DFT results

orthorhombic K3CrO4 in Fmm2, No. 42 / r2SCAN+U and HSE06 (remark: signs depend on the cell's orientation) / piezoelectric coefficient d15: 13.0 pC/N / piezoelectric coefficient d24: 18.2 pC/N / piezoelectric coefficient d31: 8.2 pC/N / piezoelectric coefficient d32: -1.8 pC/N / piezoelectric coefficient d33: 5.4 pC/N
defect chalcopyrite CdGa2Te4 / r2SCAN+rVV10 and r2SCAN (remark: signs depend on the cell's orientation) / piezoelectric coefficient d14: 3.7 pC/N / piezoelectric coefficient d15: 0.2 pC/N / piezoelectric coefficient d31: 0.9 pC/N / piezoelectric coefficient d36: 4.9 pC/N
monoclinic Na2ZnGeO4 in Pc, No. 7 / r2SCAN (remark: signs depend on the cell's orientation) / piezoelectric coefficient d31: 0.4 pC/N / piezoelectric coefficient d32: -0.5 pC/N / piezoelectric coefficient d33: 0.0 pC/N / piezoelectric coefficient d35: -7.4 pC/N
triclinic Sr2B2S5 in P1, No. 1 / r2SCAN+rVV10 and r2SCAN (remark: signs depend on the cell's orientation) / piezoelectric coefficient d31: 8.8 pC/N / piezoelectric coefficient d32: -5.8 pC/N / piezoelectric coefficient d33: -6.3 pC/N / piezoelectric coefficient d34: -2.5 pC/N / piezoelectric coefficient d35: -4.8 pC/N / piezoelectric coefficient d36: -7.8 pC/N